DFT results

With PBEsol+SOC, we obtain for a (001) slab of NaCl-type NpSb (film thickness 12.2 Å) a work function of 4.14 eV.
With rev-vdW-DF2, we obtain for W substituting for Sn in L12 Ni3Sn (space group Pm-3m) (1 in 8) an average DOS within approximately ±0.4 eV of the Fermi level of 0.582 states/eV per atom.
Calculations on a (110) slab of ZrCoNiSn (space group F-43m) (film thickness 4.4 Å) with PBEsol yield an average DOS within approximately ±0.2 eV of the Fermi level of 1.143 states/eV per atom.
Calculations on Ag8Cu (space group P-1) with r2SCAN yield a heat of formation of 0.04 eV atom⁻¹.
With LDA, we obtain for Te2P2S (space group C2/m) an average volume per atom of 22.0 A^3/atom.
With PBEsol, we obtain for a neutral N interstitial in BaSr (space group P63/mmc) (36-atom cell, Ba-rich) an E_f of -1.35 eV.
With PBEsol, we obtain for a (110) slab of Ti4Pt5Zn (space group P4/mmm) (film thickness 7.9 Å) an E_surf of 2.35 J/m^2.
Calculations on a neutral vacancy on the tantalum sublattice in TaRu2Pt (space group P4/mmm) (simulation box of 32 atoms) with PBEsol yield an average DOS within approximately ±0.4 eV of the Fermi level of 0.911 states/eV per atom.